Simulation summary

Q: What does DFT-r2SCAN give for selenium (Se) [P3221] (at 4.5 GPa) (remark: doubtful: it includes the strain energy of another functional's geometry)?
A: The enthalpy relative to the C2/m phase is -108.0 meV per atom.